First-principles data

| compound | symmetry | case | method | remark | substitution energy E_sub [eV] |
|---|---|---|---|---|---|
| Ga2Al4AsSb5 | Pmm2 | Pb substituting for Ga, 1 in 8 | DFT (PBEsol) | doubtful | 1.15 |
| rhombohedral Hf₂InC | R3m | Nb_Hf (site 1 of 2), 1 out of 14 | r2SCAN+SOC | doubtful: it includes the strain energy of another functional's geometry | 0.57 |
| cubic CaLaZnIn | F4̄3m | Cd_In, 1 out of 8 | DFT (PBEsol) | - | 0.39 |
| rhombohedral SrMg₂Rh | R3m | Cd_Mg (site 1 of 2), 1 out of 16 | DFT-LDA | doubtful: it includes the strain energy of another functional's geometry | -0.25 |
| orthorhombic Sr₂HfPt₄Ge₃ | C222 | Co_Pt (site 1 of 3), 1 out of 12 | DFT (PBEsol) | - | 0.79 |
| rhombohedral In₃Se₄ | R3̄m | Mo_In (6-fold site), 1 out of 12 | HSE06 hybrid DFT | doubtful: it includes the strain energy of another functional's geometry | 0.91 |
| Sr4Pt3P | Pmm2 | Na substituting for Sr (next to 4 P and 3 Pt), 1 in 16 | PET-MAD-S 1.6 (machine-learned potential) | - | 1.17 |
| Zr5Si3N | P63/mcm | Hf substituting for Zr (8-fold site), 1 in 20 | vdW-DF3-opt1 | doubtful: it includes the strain energy of another functional's geometry | 0.09 |
| tetragonal TiTaGe | I4/mmm | Nb_Ta, 1 out of 10 | MACE-MPA-0 (machine-learned potential) | - | -0.26 |
| tetragonal Ni₈AgCu₃Sn₄ | P4/mmm | As_Sn (next to 4 Ag, 2 Cu and 8 Ni), 1 out of 8 | HSE06 hybrid DFT | doubtful: it includes the strain energy of another functional's geometry | 0.27 |
| orthorhombic AgAlO₂ | - | Na_Ag, 1 out of 8 | SOGGA | doubtful: it includes the strain energy of another functional's geometry | -2.88 |
| tetragonal AgHg₂GaSe₄ | I4̄2m | Bi_Hg, 1 out of 8 | DFT (PBEsol) | doubtful | 0.89 |